Calculated properties

[r²SCAN] V6CoGa (space group Pm-3): real part of the dielectric function at 633 nm = -10, absorptive part ε_2 of the complex permittivity for 633 nm light = 32
[r²SCAN] ScMg3Pt4 (space group Pmma): real part of the dielectric function at 633 nm = -14, absorptive part ε_2 of the complex permittivity for 633 nm light = 17